Computed values

When H_i in an Mo(110)/a-Al2O3/Mo(110) stack (depth in electrode 2.7 Å (from interface 1), sheet density 8.9×10¹³ cm⁻²) is calculated with HSE06 (remark: one site in one model; not checked against measurements), the E_f(EF,electrode) relative to molecular H2 is 0.35 eV.
When neutral V–O bond hydrolysis in VO(OH)2–OVO(OH)2 (V2O5 cluster model) in water (hydrolysis pathway, in pure water, 3 extra water molecules treated explicitly) is calculated with PBE0-D3(BJ)/SMD//B3LYP-D4 (remark: this method missed its lab check; includes the metal's uptake of water; the metal may hold too few waters; forms with a further bridge, which can be much lower, were left out), the ΔGRC relative to isolated reactants (T = 25 °C) is 10.2 kJ/mol, the ΔG‡ (V–O cleavage, 25 °C, vs. separated reactants) is 64.1 kJ/mol and the ΔGPC relative to isolated reactants (T = 25 °C) is 26.5 kJ/mol.
We ran rev-vdW-DF2 on the loss of one H atom from adsorbed H2O to the Mo(110) surface, leaving OH* and H*, at a fluorine precoverage of 10.7 atoms per nm² (1.12 nm² of surface per periodic cell) (remark: not checked against measurements; the layer has a lower arrangement that the search missed) and found that its reaction energy relative to isolated adsorbed species, without coadsorbate interactions is -0.94 eV.
We ran r2SCAN-D4/SMD//B3LYP-D4 with no outer waters on [Sn(HO2)(OH)3(H2O)2](aq) + H2O2(aq) = [Sn(HO2)2(OH)2(H2O)2](aq) + H2O (ligand, in any protonation state: peroxide) (remark: not checked against measurements, and ωB97M-V/SMD's mean absolute error on binding constants is 8.1 log units) and found that its log10 equilibrium constant (25 °C) is -1.0.